Simulation summary

At the DD-RSH-CAM level, Nb replacing Ga in AlGaSb₂ (space group P-4m2) (an ordered alloy) shows a minimum Nb–Sb interatomic distance in charge state 0 of 2.72 Å and a Nb displacement from the ideal lattice site, charge state 0 of 0.04 Å.